Simulation summary

When the NaLiO2(11-20) surface (P63/mmc, no. 194) (6.6 Å film) is calculated with r²SCAN, the E_surf is 0.83 J/m^2.
We ran r²SCAN on the (11-20) surface of Ti4GaC2As (P-6m2) (7.7 Å film) and found that its E_surf is 2.19 J/m^2.
We ran GGA-PBEsol on the CoPt3Ni2(0 1 0) surface (Cmmm, no. 65) (11.4 Å film) and found that its E_surf is 2.53 J/m^2.
When the (11-20) surface of RhPt3 (R-3m) (12.4 Å film) is calculated with BEEF-vdW (remark: doubtful: it includes the strain energy of another functional's geometry), the E_surf is 1.98 J/m^2.
We ran optPBE-vdW on the (110) surface of InNiBi (F-43m) (4.5 Å film) (remark: doubtful: it includes the strain energy of another functional's geometry) and found that its E_surf is 0.61 J/m^2.
We ran HSE on the TiCo4Ge6(0 0 1) surface (I-42m, no. 121) (12.7 Å film) (remark: doubtful: it includes the strain energy of another functional's geometry) and found that its E_surf is 1.61 J/m^2.
When the ScZr5Rh6(0 1 0) surface (Cmmm, no. 65) (6.9 Å film) is calculated with HSE (remark: doubtful: it includes the strain energy of another functional's geometry), the E_surf is 1.51 J/m^2.
When the W2Mo2Co(0 1 0) surface (Cm, no. 8) (7.8 Å film) is calculated with r²SCAN, the E_surf is 3.36 J/m^2.
We ran r2SCAN+D3(BJ)-ATM+SOC on the Al2PSb(11-20) surface (R3m, no. 160) (8.2 Å film) (remark: doubtful: it includes the strain energy of another functional's geometry) and found that its E_surf is 0.75 J/m^2.
We ran HSE on the BaMg2AgGa(1 0 0) surface (I4mm, no. 107) (7.0 Å film) (remark: doubtful: it includes the strain energy of another functional's geometry) and found that its E_surf is 0.73 J/m^2.
We ran MACE-MPA-0 (machine-learned potential) on the NiAgAl3(11-20) surface (R3m, no. 160) (5.7 Å film) and found that its E_surf is 1.05 J/m^2.
When the (10-10) surface of ZrCu2Sn (P63/mmc) (3.7 Å film) is calculated with HSE (remark: doubtful: it includes the strain energy of another functional's geometry), the E_surf is 1.65 J/m^2.
We ran r²SCAN on the (11-20) surface of LaY4Se5 (R-3m) (8.1 Å film) and found that its E_surf is 0.95 J/m^2.
We ran SevenNet-l3i5 (machine-learned potential) on the (11-20) surface of CoCuAl3 (R3m) (4.1 Å film) and found that its E_surf is 1.23 J/m^2.
We ran BEEF-vdW on the (001) surface of ScAgTe2 (P-421m) (13.7 Å film) (remark: doubtful: it includes the strain energy of another functional's geometry) and found that its E_surf is 0.28 J/m^2.
We ran r²SCAN on the Y2PtAs2(11-20) surface (P63mc, no. 186) (8.5 Å film) (remark: doubtful) and found that its E_surf is 1.26 J/m^2.
When the (110) surface of CaMgAgGa (F-43m) (9.8 Å film) is calculated with DFT-LDA (remark: doubtful: it includes the strain energy of another functional's geometry), the E_surf is 0.88 J/m^2.
When the ZrSi2O6(0 0 1) surface (C2/c, no. 15) (7.6 Å film) is calculated with HSE, the E_surf is 1.65 J/m^2.
When the KSrSb(10-10) surface (P63/mmc, no. 194) (20.0 Å film) is calculated with r²SCAN, the E_surf is 0.92 J/m^2.
We ran HSE on the Ti2Ge(1 0 0) surface (P4/nmm, no. 129) (11.0 Å film) (remark: doubtful: it includes the strain energy of another functional's geometry) and found that its E_surf is 2.23 J/m^2.
When the Sc4RuCo(1 0 0) surface (I422, no. 97) (9.4 Å film) is calculated with GGA-PBEsol, the E_surf is 1.30 J/m^2.
We ran DFT-LDA on the PbBrI(1 1 0) surface (Pnma, no. 62) (10.0 Å film) (remark: doubtful: it includes the strain energy of another functional's geometry) and found that its E_surf is 0.29 J/m^2.
When the Ba2Au3(11-20) surface (R-3m, no. 166) (11.9 Å film) is calculated with PET-OMAD-S (machine-learned potential), the E_surf is 0.58 J/m^2.
We ran r2SCAN+SOC on the IrSi(0 1 0) surface (P21/c, no. 14) (11.4 Å film) (remark: doubtful: it includes the strain energy of another functional's geometry) and found that its E_surf is 2.20 J/m^2.